[r2SCAN] Sc2HfSe4 (#12): L* = 50, a* = 6, b* coordinate in CIELAB colour space = -13, CIELAB chroma C* = 14